First-principles data

PBE+D3(BJ) gives tantalum diselenide (space group C2/m) a formation energy of -0.80 eV/atom.

PBE+U predicts that Ca3MnO4F (space group Cc) has a formation energy of -3.00 eV/atom.